Computed values

When IrMnTi2 (Fm-3m, #225) is calculated with DFT-r2SCAN, the N(EF) with SOC is 0.15 per eV per atom and the SOC-corrected cohesive energy is 5.41 eV atom⁻¹.